{"compound": "Fe2NiRhSbAs7", "space_group": "P1", "method": "r2SCAN", "bulk modulus [GPa]": 119}
{"compound": "Be3Rh2I12", "space_group": "P622", "method": "r2SCAN", "energy of formation [eV/atom]": -0.47}